Relaxed structures from a DFT study of a Si dangling bond (backed by two Si and one O) near the interface of HfO2 on Si(001)

They can include metastable forms and reference structures, such as a clean host or a free molecule. Learned potentials proposed many of the starting structures, and made any amorphous part.

A reaction's end (H5Hf39O90SSi104, net moment 1 μB), relaxed in r2SCAN:
239
Lattice="10.8885 0 0 0 10.8885 0 -0.3885 -0.5417 31.6355" pbc="T T T"
O 1.313 9.336 0.16
O 1.179 4.135 0.275
Si 7.632 8.37 0.382
Si 0.147 10.47 0.397
Si 5.353 10.699 0.423
Si 2.396 3.062 0.535
Si 10.86 5.18 0.649
Si 7.433 3.17 0.727
Si 5.815 4.964 0.724
Si 2.38 8.207 0.677
Si 1.224 1.304 1.667
Si 9.314 9.467 1.688
Si 6.525 1.327 1.832
Si 9.291 4.015 1.914
Si 3.96 4.095 1.922
Si 6.685 6.785 1.89
Si 3.916 9.489 1.865
Si 1.13 6.737 1.961
Si 7.999 -0.03 3.098
Si 10.713 2.592 3.13
Si 2.538 0.004 3.159
Si 5.268 8.114 3.215
Si 10.615 8.14 3.189
Si 5.204 2.646 3.269
Si 2.573 5.431 3.263
Si 8.039 5.459 3.284
Si 9.339 1.294 4.523
Si 1.174 4.005 4.515
Si 1.141 9.514 4.501
Si 6.649 9.507 4.513
Si 3.858 1.304 4.611
Si 6.612 4.052 4.555
Si 3.897 6.796 4.607
Si 9.368 6.794 4.64
Si 5.272 -0.052 5.902
Si 10.682 -0.048 5.902
Si 2.507 2.683 5.934
Si 7.987 2.678 5.884
Si 5.252 5.404 5.93
Si 10.741 5.388 5.912
Si 2.501 8.16 5.898
Si 7.97 8.158 5.927
Si 9.345 4.041 7.244
Si 1.141 1.32 7.266
Si 6.621 1.324 7.264
Si 3.882 4.046 7.289
Si 1.186 6.768 7.283
Si 6.613 6.783 7.265
Si 3.888 9.491 7.252
Si 9.333 9.498 7.292
Si 2.525 -0.035 8.595
Si 7.966 -0.033 8.648
Si 5.256 2.681 8.632
Si 10.685 2.689 8.619
Si 7.99 5.418 8.589
Si 5.231 8.12 8.615
Si 10.693 8.124 8.637
Si 2.537 5.413 8.659
Si 3.863 1.314 9.971
Si 9.333 1.344 9.988
Si 1.149 4.041 9.993
Si 6.633 4.077 9.954
Si 3.911 6.768 10.015
Si 9.333 6.751 9.988
Si 1.188 9.495 9.97
Si 6.576 9.478 9.981
Si 5.197 -0.055 11.334
Si 10.722 -0.012 11.317
Si 2.512 2.673 11.343
Si 7.991 2.744 11.324
Si 2.537 8.139 11.345
Si 7.923 8.083 11.323
Si 5.284 5.394 11.362
Si 10.694 5.405 11.367
Si 6.549 1.401 12.577
Si 9.326 9.478 12.564
Si 1.162 1.334 12.747
Si 3.892 4.026 12.68
Si 1.21 6.754 12.695
Si 9.337 4.069 12.761
Si 6.611 6.734 12.779
Si 3.858 9.48 12.756
Si 7.951 0.034 13.789
Si 10.655 8.126 13.936
Si 2.497 -0.03 14.132
Si 5.205 2.643 14.066
Si -0.141 2.755 14.136
Si 2.608 5.396 14.071
Si 5.217 8.098 14.115
Si 7.974 5.369 14.192
Si 9.229 1.336 15.221
Si 6.656 9.606 15.17
Si 9.465 6.761 15.429
Si 1.088 9.427 15.368
Si 3.893 1.279 15.517
Si 6.518 3.974 15.487
Si 1.276 4.104 15.53
Si 3.911 6.719 15.566
Si 8.106 8.356 16.435
Si 10.317 -0.266 16.542
Si 2.01 7.666 16.612
Si 5.475 0.007 16.741
Si 0.382 5.917 16.76
Si 7.726 2.24 16.902
Si 2.872 2.933 16.871
Si 5.092 5.184 17.07
O 9.16 9.519 17.181
O 6.453 1.227 17.284
H 7.937 5.201 17.272
O 7.014 7.634 17.358
O 3.997 3.995 17.514
H 8.671 1.681 17.907
S 8.364 4.109 17.937
O 10.655 0.386 18.007
H 2.243 8.124 17.998
O 4.967 9.902 17.96
O 2.341 2.272 18.263
O 0.193 5.572 18.324
O 5.649 5.78 18.48
Hf 5.97 7.987 19.053
Hf 9.242 10.244 19.309
O 7.715 9.008 19.427
Hf 1.011 1.383 19.489
O 3.902 7.878 19.585
O 1.682 10.276 19.569
Hf 3.681 9.989 19.726
O 10.575 2.814 19.792
O 8.665 6.182 19.906
O 8.104 0.887 19.958
O 4.361 1.039 19.985
Hf 10.166 4.841 19.955
O 6.021 2.984 20.089
Hf 3.992 3.147 20.263
O 10.115 8.755 20.303
Hf 6.893 4.904 20.45
O 2.511 4.532 20.508
O 5.485 9.678 20.642
O 6.549 7.074 20.706
O 10.506 0.368 20.795
Hf 6.277 0.827 20.844
O 8.592 3.821 20.88
O 4.853 5.035 21.05
O 2.111 1.956 21.09
Hf 3.346 6.587 21.133
Hf 8.406 7.835 21.169
Hf 9.222 2.005 21.449
Hf 0.866 9.569 21.494
O 0.366 5.256 21.567
O 1.529 7.631 21.587
O 2.961 10.046 21.663
O 7.567 9.955 21.934
O 7.31 1.924 22.242
O 4.072 2.868 22.281
Hf 1.685 3.798 22.314
O 4.451 7.625 22.326
O 6.906 4.952 22.516
O 9.152 6.363 22.455
O -0.174 2.801 22.59
O 5.24 0.442 22.692
Hf 3.204 0.849 22.768
O 10.177 8.739 22.846
Hf 5.682 9.096 22.794
O 3.055 5.43 22.945
Hf 0.174 6.755 23.01
Hf 5.037 4.537 23.238
O 7.413 7.968 23.235
O 1.091 -0.258 23.286
O 9.261 0.758 23.412
O 2.07 2.246 23.718
Hf 8.617 9.76 23.725
Hf 7.851 6.013 24.029
Hf 0.235 1.468 24.12
Hf 6.765 1.487 24.136
O 0.883 5.039 24.08
O 1.647 7.732 24.354
O 3.314 -0.271 24.516
O 5.988 3.258 24.452
O 5.739 5.994 24.536
O 6.677 10.354 24.5
O 4.966 8.578 24.774
O 9.959 6.658 24.861
Hf 2.63 5.999 24.963
O 3.668 4.249 25.107
O 8.56 4.428 25.231
Hf 1.673 9.571 25.286
O 5.115 1.335 25.61
O 0.267 2.861 25.564
O 8.892 9.623 25.713
O 0.752 0.396 25.829
O 8.012 1.523 25.774
Hf 10.533 4.806 25.784
O 7.665 7.063 25.845
Hf 4.797 10.27 25.919
Hf 5.687 7.248 26.118
Hf 4.394 3.007 26.416
O 3.672 6.834 26.507
O 1.423 5.668 26.564
Hf 9.426 7.773 26.581
O 0.367 8.703 26.756
O 3.065 9.479 26.811
Hf 7.809 3.295 26.857
O 5.95 4.199 26.916
O 6.239 9.19 27.073
Hf 8.025 -0.136 27.315
Hf 0.493 1.829 27.382
O 2.523 2.699 27.359
O 9.784 3.384 27.374
O 9.901 5.994 27.526
O 9.83 0.5 27.876
O 4.507 0.319 27.954
O 7.101 1.699 28.019
Hf 2.348 6.678 28.135
O 6.136 6.73 28.127
O 8.908 8.902 28.224
O 1.445 0.224 28.576
O 3.688 5.293 28.69
Hf -0.059 9.722 28.699
O 4.747 2.954 28.785
O 7.837 4.321 28.761
Hf 3.133 9.932 28.828
Hf 5.872 4.89 28.897
Hf 10.103 4.63 29.031
O 1.65 8.467 29.026
O 0.544 2.982 29.108
O 6.95 -0.442 29.205
Hf 2.522 3.628 29.166
O 1.213 5.374 29.199
Hf 6.369 8.482 29.185
Hf 5.649 1.166 29.285
O 4.386 8.435 29.256
O 7.491 7.347 30.495
O 10.198 10.241 30.521
O 4.423 -0.039 30.649
O 2.782 2.424 30.747
O 5.349 4.868 30.81
H 7.258 2.293 30.883
O 9.765 5.126 30.922
H 2.645 6.984 31.16
O 6.085 9.01 31.584

A reaction's end (H5Hf39O90SSi104, net moment 1 μB), relaxed in HSE06:
239
Lattice="10.8885 0 0 0 10.8885 0 -0.3885 -0.5417 31.6355" pbc="T T T"
O 1.301 9.343 0.181
O 1.169 4.129 0.287
Si 7.611 8.374 0.396
Si 0.145 10.486 0.415
Si 5.33 10.69 0.439
Si 2.393 3.071 0.555
Si 5.81 4.967 0.743
Si 10.861 5.182 0.664
Si 2.36 8.217 0.717
Si 7.417 3.173 0.766
Si 1.219 1.314 1.693
Si 9.299 9.48 1.694
Si 6.503 1.323 1.85
Si 9.284 4.025 1.931
Si 3.95 4.106 1.941
Si 6.67 6.792 1.909
Si 3.898 9.497 1.9
Si 1.115 6.738 1.991
Si 7.985 -0.027 3.116
Si 2.524 0.015 3.191
Si 10.703 2.601 3.152
Si 5.256 8.119 3.241
Si 10.593 8.148 3.205
Si 5.185 2.648 3.286
Si 2.563 5.437 3.289
Si 8.027 5.467 3.3
Si 9.325 1.3 4.542
Si 1.163 4.011 4.54
Si 1.124 9.518 4.522
Si 6.639 9.512 4.536
Si 3.845 1.314 4.64
Si 6.598 4.056 4.568
Si 3.885 6.802 4.635
Si 9.352 6.802 4.663
Si 5.261 -0.046 5.923
Si 10.667 -0.043 5.923
Si 7.97 2.684 5.899
Si 10.728 5.395 5.932
Si 2.485 8.165 5.92
Si 2.494 2.69 5.962
Si 5.242 5.407 5.952
Si 7.957 8.164 5.952
Si 1.127 1.323 7.29
Si 6.61 1.329 7.286
Si 9.327 4.046 7.258
Si 3.871 4.051 7.315
Si 1.172 6.773 7.307
Si 6.601 6.788 7.289
Si 3.875 9.496 7.271
Si 9.321 9.502 7.318
Si 2.514 -0.033 8.614
Si 10.662 2.692 8.631
Si 7.982 5.424 8.607
Si 5.217 8.128 8.632
Si 7.955 -0.027 8.668
Si 5.244 2.682 8.653
Si 2.523 5.418 8.679
Si 10.681 8.127 8.66
Si 3.848 1.315 9.992
Si 9.325 1.344 10.011
Si 1.121 4.046 10.001
Si 6.624 4.082 9.967
Si 3.899 6.776 10.03
Si 9.322 6.754 10.013
Si 1.179 9.497 9.991
Si 6.561 9.489 10
Si 10.715 -0.017 11.331
Si 2.47 2.667 11.334
Si 7.983 2.75 11.327
Si 7.909 8.092 11.326
Si 5.188 -0.045 11.353
Si 5.266 5.395 11.358
Si 10.69 5.413 11.387
Si 2.529 8.142 11.358
Si 6.541 1.421 12.586
Si 3.841 4.03 12.642
Si 9.316 9.474 12.574
Si 1.215 6.757 12.719
Si 1.153 1.327 12.77
Si 9.334 4.062 12.77
Si 6.593 6.742 12.769
Si 3.85 9.482 12.772
Si 7.95 0.041 13.754
Si 10.655 8.128 13.921
Si 5.146 2.669 13.989
Si 2.497 -0.035 14.149
Si -0.147 2.743 14.14
Si 2.608 5.397 14.056
Si 7.964 5.39 14.148
Si 5.197 8.082 14.109
Si 6.663 9.597 15.121
Si 9.225 1.307 15.236
Si 6.413 4.051 15.389
Si 9.465 6.754 15.402
Si 1.068 9.423 15.38
Si 3.931 1.289 15.506
Si 1.289 4.101 15.513
Si 3.892 6.706 15.58
Si 8.123 8.36 16.379
Si 10.303 -0.275 16.523
Si 7.509 2.31 16.456
Si 1.979 7.639 16.583
Si 5.534 -0.007 16.697
Si 0.359 5.892 16.726
Si 2.908 2.948 16.836
H 8.556 4.637 17.03
Si 5.091 5.199 17.044
O 6.603 1.17 17.244
O 9.163 9.507 17.192
O 7.026 7.653 17.311
O 4.021 3.99 17.556
O 10.591 0.432 18.003
S 8.282 3.71 17.97
H 2.223 8.083 17.975
O 5.032 9.926 17.962
O 2.364 2.259 18.225
O 0.065 5.498 18.279
O 5.693 5.773 18.464
H 9.964 2.77 18.814
Hf 6.003 7.948 18.983
Hf 9.232 10.231 19.287
Hf 1.118 1.271 19.422
O 7.719 8.986 19.418
O 1.724 10.247 19.497
O 10.585 2.809 19.572
O 3.945 7.891 19.568
Hf 3.746 9.977 19.697
O 8.126 0.929 19.903
O 8.63 6.165 19.867
O 4.352 1.068 19.969
Hf 10.151 4.943 20.006
O 6.021 2.983 20.121
Hf 3.981 3.183 20.198
O 10.112 8.768 20.323
Hf 6.897 4.914 20.444
O 2.531 4.577 20.493
O 6.555 7.076 20.691
O 5.51 9.732 20.658
O 10.541 0.39 20.751
Hf 6.27 0.879 20.808
O 8.647 3.787 20.832
O 2.084 2.006 21.023
O 4.87 5.057 21.033
Hf 3.377 6.619 21.125
Hf 8.372 7.872 21.174
Hf 9.217 1.954 21.473
Hf 0.867 9.572 21.493
O 0.41 5.282 21.569
O 1.549 7.652 21.576
O 2.947 10.085 21.61
O 7.648 9.925 21.899
O 7.338 1.899 22.248
O 4.018 2.921 22.236
Hf 1.747 3.822 22.308
O 4.465 7.674 22.317
O 9.182 6.387 22.416
O -0.133 2.796 22.498
O 6.935 4.942 22.501
O 5.248 0.484 22.664
Hf 3.208 0.857 22.74
Hf 5.711 9.127 22.788
O 3.086 5.472 22.936
O 10.237 8.766 22.882
Hf 0.202 6.778 23.016
Hf 5.045 4.561 23.217
O 7.442 7.975 23.224
O 1.128 -0.218 23.257
O 9.307 0.767 23.393
O 2.091 2.264 23.692
Hf 8.646 9.768 23.728
Hf 7.885 6.013 24.023
Hf 0.267 1.502 24.097
O 0.914 5.059 24.076
Hf 6.754 1.49 24.153
O 1.669 7.75 24.345
O 5.923 3.239 24.419
O 6.706 10.356 24.429
O 3.347 -0.261 24.487
O 5.791 5.994 24.521
O 9.974 6.658 24.847
O 5.006 8.587 24.774
Hf 2.651 6.026 24.971
O 3.687 4.284 25.093
O 8.584 4.429 25.237
Hf 1.684 9.593 25.274
O 0.287 2.881 25.545
O 5.15 1.319 25.644
O 8.882 9.628 25.713
O 0.774 0.428 25.792
O 8.003 1.526 25.773
Hf 10.563 4.826 25.79
O 7.703 7.07 25.827
Hf 4.79 10.259 25.933
Hf 5.732 7.252 26.115
Hf 4.428 3.027 26.387
O 3.711 6.853 26.498
O 1.457 5.707 26.57
Hf 9.459 7.787 26.581
O 0.372 8.746 26.717
O 3.062 9.511 26.797
Hf 7.86 3.289 26.895
O 5.997 4.172 26.917
O 6.245 9.177 27.068
Hf 8.054 -0.145 27.342
O 2.567 2.705 27.345
Hf 0.533 1.842 27.369
O 9.84 3.411 27.372
O 9.937 6.01 27.524
O 9.862 0.516 27.862
O 4.541 0.285 27.975
O 7.153 1.682 28.052
O 6.167 6.718 28.124
Hf 2.43 6.696 28.155
O 8.955 8.921 28.216
O 1.47 0.236 28.558
O 3.745 5.271 28.666
Hf -0.038 9.743 28.712
O 4.787 2.93 28.787
O 7.873 4.312 28.759
Hf 3.141 9.945 28.845
Hf 5.905 4.871 28.912
Hf 10.175 4.65 29.04
O 1.649 8.481 29.002
O 0.595 2.995 29.088
O 6.958 -0.477 29.202
Hf 2.57 3.62 29.169
O 1.28 5.38 29.196
O 4.328 8.363 29.189
Hf 6.323 8.462 29.202
Hf 5.685 1.148 29.3
O 7.459 7.355 30.502
O 10.232 10.266 30.526
O 4.414 -0.085 30.629
O 2.785 2.438 30.765
O 5.373 4.845 30.815
H 7.228 2.296 30.914
O 9.805 5.132 30.916
H 2.627 7.003 31.196
O 6.045 8.993 31.576

A reaction's end (H5Hf39O90SSi104, net moment 1 μB), relaxed in HSE06:
239
Lattice="10.8885 0 0 0 10.8885 0 -0.3885 -0.5417 31.6355" pbc="T T T"
O 1.299 9.337 0.189
O 1.16 4.127 0.307
Si 7.619 8.383 0.402
Si 0.143 10.48 0.408
Si 5.344 10.705 0.437
Si 2.387 3.071 0.559
Si 5.811 4.969 0.742
Si 10.852 5.184 0.664
Si 2.365 8.215 0.713
Si 7.418 3.177 0.769
Si 1.213 1.311 1.686
Si 9.303 9.482 1.699
Si 6.505 1.33 1.857
Si 9.279 4.029 1.934
Si 3.948 4.107 1.939
Si 6.669 6.796 1.906
Si 3.902 9.504 1.887
Si 1.113 6.74 1.986
Si 7.984 -0.025 3.114
Si 10.698 2.599 3.143
Si 2.522 0.014 3.179
Si 5.251 8.122 3.231
Si 10.593 8.148 3.202
Si 5.182 2.652 3.285
Si 2.557 5.436 3.283
Si 8.021 5.47 3.297
Si 9.321 1.303 4.535
Si 1.155 4.009 4.53
Si 1.122 9.52 4.512
Si 6.632 9.512 4.526
Si 3.838 1.313 4.629
Si 6.591 4.061 4.562
Si 3.878 6.805 4.622
Si 9.346 6.804 4.655
Si 5.252 -0.048 5.911
Si 10.661 -0.042 5.91
Si 2.484 2.689 5.949
Si 7.962 2.684 5.887
Si 5.232 5.409 5.94
Si 10.718 5.393 5.92
Si 2.478 8.166 5.907
Si 7.946 8.164 5.941
Si 9.313 4.047 7.247
Si 1.117 1.324 7.276
Si 6.6 1.329 7.268
Si 3.86 4.052 7.297
Si 1.163 6.771 7.288
Si 6.587 6.79 7.277
Si 3.864 9.496 7.258
Si 9.311 9.503 7.3
Si 2.501 -0.035 8.601
Si 7.944 -0.027 8.65
Si 5.231 2.68 8.632
Si 10.651 2.693 8.616
Si 7.959 5.419 8.596
Si 5.202 8.127 8.623
Si 10.668 8.124 8.637
Si 2.513 5.418 8.662
Si 3.839 1.317 9.973
Si 9.312 1.345 9.991
Si 1.112 4.048 9.982
Si 6.596 4.077 9.957
Si 3.882 6.773 10.023
Si 9.304 6.753 9.987
Si 1.164 9.488 9.971
Si 6.549 9.49 9.981
Si 5.173 -0.047 11.341
Si 10.7 -0.024 11.309
Si 2.463 2.67 11.318
Si 7.963 2.747 11.312
Si 7.889 8.086 11.308
Si 5.237 5.39 11.365
Si 10.67 5.412 11.363
Si 2.509 8.138 11.356
Si 9.291 9.476 12.55
Si 6.522 1.42 12.579
Si 1.146 1.321 12.732
Si 3.8 4.029 12.669
Si 9.315 4.066 12.74
Si 1.167 6.762 12.716
Si 6.583 6.734 12.759
Si 3.835 9.48 12.762
Si 7.923 0.025 13.762
Si 10.618 8.142 13.943
Si 5.144 2.687 14.016
Si 2.491 -0.022 14.143
Si -0.171 2.727 14.083
Si 2.553 5.406 14.095
Si 5.175 8.069 14.101
Si 7.964 5.39 14.151
Si 6.645 9.569 15.123
Si 9.211 1.306 15.213
Si 6.447 4.055 15.408
Si 9.439 6.752 15.427
Si 1.062 9.443 15.374
Si 3.929 1.288 15.512
Si 3.871 6.713 15.596
Si 1.094 3.926 15.755
Si 8.103 8.364 16.418
Si 10.295 -0.256 16.544
Si 7.537 2.316 16.498
Si 1.98 7.682 16.609
Si 5.522 -0.019 16.703
H 0.202 3.248 16.823
Si 0.346 5.952 16.774
Si 2.941 2.927 16.9
Si 5.119 5.216 17.058
O 6.606 1.145 17.211
O 9.158 9.516 17.184
O 6.975 7.701 17.331
O 4.054 4.005 17.521
S 8.366 3.716 17.847
O 10.596 0.437 18.008
H 2.22 8.139 17.995
O 4.995 9.94 17.957
O 2.468 2.272 18.327
O 0.116 5.592 18.33
H 9.254 2.92 18.487
O 5.714 5.777 18.469
Hf 5.991 7.991 19.049
Hf 9.255 10.234 19.316
O 7.746 8.983 19.431
Hf 1.045 1.39 19.469
O 1.706 10.299 19.544
O 3.926 7.894 19.577
Hf 3.712 10.004 19.722
O 10.632 2.848 19.801
O 8.14 0.915 19.902
O 8.657 6.151 19.895
O 4.385 1.047 20.011
Hf 10.201 4.885 20.02
O 6.025 2.978 20.119
Hf 3.993 3.151 20.24
O 10.135 8.757 20.328
Hf 6.905 4.91 20.439
O 2.53 4.545 20.514
O 5.521 9.697 20.631
O 6.567 7.073 20.704
O 10.533 0.381 20.779
Hf 6.309 0.857 20.824
O 8.618 3.811 20.827
O 4.87 5.047 21.04
O 2.123 1.958 21.085
Hf 3.377 6.605 21.138
Hf 8.412 7.831 21.168
Hf 9.264 2.003 21.444
Hf 0.889 9.581 21.491
O 0.42 5.282 21.595
O 1.559 7.651 21.592
O 2.977 10.061 21.643
O 7.625 9.939 21.914
O 7.364 1.909 22.236
O 4.052 2.901 22.273
Hf 1.735 3.804 22.326
O 4.478 7.653 22.319
O 9.196 6.372 22.446
O 6.938 4.958 22.503
O -0.145 2.815 22.585
O 5.272 0.465 22.674
Hf 3.227 0.859 22.752
Hf 5.722 9.113 22.783
O 3.091 5.455 22.948
O 10.233 8.756 22.878
Hf 0.213 6.781 23.029
Hf 5.063 4.549 23.224
O 7.45 7.969 23.224
O 1.133 -0.237 23.276
O 9.307 0.757 23.409
O 2.098 2.249 23.717
Hf 8.651 9.764 23.722
Hf 7.887 6.012 24.027
Hf 0.268 1.481 24.117
Hf 6.784 1.489 24.132
O 0.923 5.052 24.093
O 5.988 3.248 24.423
O 1.681 7.738 24.365
O 3.352 -0.271 24.502
O 5.787 5.99 24.532
O 6.708 10.353 24.462
O 5.011 8.579 24.772
O 9.985 6.654 24.862
Hf 2.661 6.005 24.973
O 3.703 4.262 25.104
O 8.591 4.428 25.241
Hf 1.702 9.586 25.279
O 5.152 1.33 25.62
O 0.294 2.866 25.567
O 8.902 9.621 25.713
O 0.787 0.41 25.818
O 8.018 1.52 25.778
Hf 10.566 4.812 25.792
O 7.702 7.065 25.836
Hf 4.82 10.264 25.914
Hf 5.728 7.248 26.115
Hf 4.422 3.008 26.405
O 3.71 6.839 26.51
O 1.46 5.681 26.575
Hf 9.46 7.78 26.58
O 0.385 8.728 26.743
O 3.09 9.495 26.8
Hf 7.851 3.288 26.876
O 5.985 4.169 26.926
O 6.261 9.179 27.07
Hf 8.061 -0.143 27.328
Hf 0.531 1.832 27.381
O 2.563 2.699 27.362
O 9.827 3.396 27.38
O 9.94 6 27.529
O 9.868 0.502 27.872
O 4.548 0.302 27.959
O 7.153 1.687 28.044
Hf 2.4 6.676 28.145
O 6.166 6.717 28.127
O 8.951 8.91 28.22
O 1.477 0.224 28.573
O 3.73 5.276 28.686
Hf -0.028 9.728 28.704
O 4.782 2.935 28.802
O 7.868 4.315 28.761
Hf 3.158 9.936 28.822
Hf 5.901 4.872 28.908
Hf 10.151 4.637 29.037
O 1.675 8.469 29.012
O 0.585 2.989 29.1
O 6.972 -0.465 29.203
Hf 2.559 3.621 29.175
O 1.263 5.371 29.207
O 4.386 8.412 29.237
Hf 6.367 8.469 29.186
Hf 5.689 1.151 29.289
O 7.478 7.362 30.517
O 10.226 10.251 30.525
O 4.438 -0.048 30.646
O 2.778 2.441 30.776
O 5.375 4.849 30.82
H 7.246 2.298 30.925
O 9.79 5.126 30.922
H 2.63 6.994 31.198
O 6.071 9.015 31.607
